Computed values

Within LAK on r2SCAN geometries, an O atom (bonded to 1 In and 2 Ga; 3.78 Å from the defect) at an O vacancy (charge 0; the missing O was bonded to 1 In and 2 Zn; nearest metals Zn at 1.4 Å, In at 1.7 Å, Zn at 1.8 Å, In at 3.2 Å and Zn at 3.5 Å) in a-InGaZnO$_4$ (cooling rate 270 K/ps) (remark: such values missed their lab check; a learned potential made the glass; the structure isn't a minimum in HSE06; the sign means little, as η is near 1) is found to have a ¹⁷O QCC (C_Q) of 2.97 MHz.